Task: estimate the B2GP-PLYP-D3(BJ)//ωB97X-D3(BJ) result for the gas-phase dissociative ionization e⁻ + iPrCp → C8H10⁺ (SMILES CC(C)C1=CC=C[C]1) (rearranged) + H + 2 e⁻ (parent molecule: isopropylcyclopentadienyl radical) (remark: not checked against measurements).
Answer: 0 K thermochemical threshold energy 11.95 eV